{"formula": "GeRhV", "sg": "P2_1/m, #11", "xc": "DFT-PBE", "heat of formation [eV/atom]": -0.41}